Q: What does HSE12s give for a Sn atom occupying a Zn lattice site (Sn_Zn) in AlZnY2 (space group Amm2, orthorhombic) (1/6 substitution)?
A: The density of electronic states g(E) within roughly 0.4 eV on either side of the Fermi level is 0.752 states/eV per atom.

Task: estimate the SOGGA result for ordered Ga0.7Al0.3 (space group P-1, triclinic).
Answer: density of electronic states g(E) within roughly 0.4 eV on either side of the Fermi level 0.387 states/eV per atom

Task: estimate the DFT-PBEsol result for a neutral Cu-site vacancy (V_Cu) in Al4CuMo (space group I4/mmm, tetragonal) (supercell of 24 atoms).
Answer: density of electronic states g(E) within roughly 0.4 eV on either side of the Fermi level 0.183 states/eV per atom

Q: What does DFT-PBEsol give for neutral Pt on the Te site (Pt_Te) in PtSc6Te2 (space group P31m, trigonal) (supercell of 27 atoms)?
A: The density of electronic states g(E) within roughly 0.4 eV on either side of the Fermi level is 1.182 states/eV per atom.

Task: estimate the DFT-PBEsol result for a neutral Sn-site vacancy (V_Sn) in SnYb2Ge2 (space group P4/mbm, tetragonal) (supercell of 30 atoms) (remark: doubtful: the average over energy may be far from the value at the Fermi level itself, and can even change the other way).
Answer: density of electronic states g(E) within roughly 0.4 eV on either side of the Fermi level 4.436 states/eV per atom

Q: What does DFT-PBEsol give for MnFe3Pt4Ni5 (space group Cm)?
A: The density of electronic states g(E) within roughly 0.4 eV on either side of the Fermi level is 0.921 states/eV per atom, the DOS spin polarization near EF is -31.78 %, the largest single-site spin moment (m_max) is 3.301 μ_B and the formation energy referenced to the I4/m phases of Fe4Pt4Ni5 and Mn4Pt4Ni5 is -0.290 meV per atom.

Task: estimate the hybrid DFT (HSE06) result for a B atom occupying an O lattice site (B_O) (site 1 of 3) in gamma-trititanium pentoxide (1/20 substitution) (remark: doubtful: the cell isn't fully relaxed).
Answer: density of electronic states g(E) within roughly 0.4 eV on either side of the Fermi level 0.144 states/eV per atom

Q: What does DFT (r2SCAN) give for a Ge atom occupying a Si lattice site (Ge_Si) (5-fold site) in CuPt4La2Si3 (space group C222, orthorhombic) (1/9 substitution)?
A: The density of electronic states g(E) within roughly 0.4 eV on either side of the Fermi level is 0.476 states/eV per atom.

Task: estimate the HISS result for a Br atom occupying a Te lattice site (Br_Te) in Co2CuTe4 (space group I4_1/amd, tetragonal) (1/16 substitution).
Answer: density of electronic states g(E) within roughly 0.4 eV on either side of the Fermi level 0.203 states/eV per atom

Task: estimate the r2SCAN-L result for a Pb atom occupying a Nb lattice site (Pb_Nb) (5-fold site) in Nb4BaO6 (space group P4/mmm, tetragonal) (dopant: Pb, 6.25%).
Answer: density of electronic states g(E) within roughly 0.4 eV on either side of the Fermi level 0.239 states/eV per atom

Task: estimate the DFT-PBEsol result for Ga3NiSr (space group I4mm, tetragonal).
Answer: density of electronic states g(E) within roughly 0.4 eV on either side of the Fermi level 0.502 states/eV per atom

Task: estimate the r2SCAN+rVV10 result for a Pb atom occupying an Ag lattice site (Pb_Ag) in Ga4CuAg (space group P4/mmm, tetragonal) (1/4 substitution).
Answer: density of electronic states g(E) within roughly 0.4 eV on either side of the Fermi level 0.278 states/eV per atom

Task: estimate the r2SCAN+rVV10 result for a neutral H interstitial in ZrTi2N3 (space group P-3m1) (48-atom cell).
Answer: density of electronic states g(E) within roughly 0.4 eV on either side of the Fermi level 0.373 states/eV per atom

Q: What does hybrid DFT (HSE06) give for AlZr5HfAs2 (space group Amm2, orthorhombic)?
A: The density of electronic states g(E) within roughly 0.4 eV on either side of the Fermi level is 0.283 states/eV per atom and the formation energy referenced to the P-62m phases of Zr6AlAs2 and Hf6AlAs2 is 13.19 meV per atom.

Task: estimate the DFT (LDA) result for a neutral W-site vacancy (V_W) in WNbGeSi3 (space group P4mm, tetragonal) (supercell of 24 atoms).
Answer: density of electronic states g(E) within roughly 0.4 eV on either side of the Fermi level 0.326 states/eV per atom

Task: estimate the hybrid DFT (HSE06) result for a Pt atom occupying a Fe lattice site (Pt_Fe) (14-fold site) in Al3Fe4B2 (space group P4/mmm, tetragonal) (1/16 substitution).
Answer: density of electronic states g(E) within roughly 0.4 eV on either side of the Fermi level 0.089 states/eV per atom

Q: What does vdW-DF give for TaHf4VC6 (space group P1, triclinic)?
A: The density of electronic states g(E) within roughly 0.4 eV on either side of the Fermi level is 0.324 states/eV per atom.

Task: estimate the HSE06+D3(BJ) result for NbZrHf2S8 (space group Pm, monoclinic).
Answer: density of electronic states g(E) within roughly 0.4 eV on either side of the Fermi level 0.223 states/eV per atom

Task: estimate the DFT-PBEsol result for neutral Pt on the Mn site (Pt_Mn) in Pt2MnTa (space group P4/mmm, tetragonal) (supercell of 32 atoms).
Answer: density of electronic states g(E) within roughly 0.4 eV on either side of the Fermi level 0.485 states/eV per atom, DOS spin polarization near EF -43.17 %, total spin magnetic moment of the cell 12.38 μ_B and largest single-site spin moment (m_max) 2.383 μ_B

Q: What does DFT (r2SCAN) give for neutral Mg on the Si site (Mg_Si) (next to 3 Cu and 6 Mg) in CuMgSi (space group P31m, trigonal) (supercell of 27 atoms)?
A: The density of electronic states g(E) within roughly 0.4 eV on either side of the Fermi level is 0.336 states/eV per atom.

Task: estimate the r2SCAN+rVV10 result for neutral Au on the Pd site (Au_Pd) in Au3PdMn2 (space group Cmmm, orthorhombic) (supercell of 36 atoms).
Answer: density of electronic states g(E) within roughly 0.4 eV on either side of the Fermi level 0.380 states/eV per atom, total spin magnetic moment of the cell 0.000 μ_B and largest single-site spin moment (m_max) 4.374 μ_B

Q: What does DFT (r2SCAN) give for Ag substituting for Ir in IrNiCu2Al4 (space group Cmm2) (1 in 4)?
A: The density of electronic states g(E) within roughly 0.4 eV on either side of the Fermi level is 0.274 states/eV per atom.

Task: estimate the DFT (r2SCAN) result for a S atom occupying a Te lattice site (S_Te) (8-fold site) in Co2Y7Te2 (space group Imm2, orthorhombic) (1/6 substitution).
Answer: density of electronic states g(E) within roughly 0.4 eV on either side of the Fermi level 0.839 states/eV per atom

Task: estimate the BEEF-vdW result for a neutral P vacancy (6-fold site) in WP2 (space group C2/m) (36-atom cell).
Answer: density of electronic states g(E) within roughly 0.4 eV on either side of the Fermi level 0.413 states/eV per atom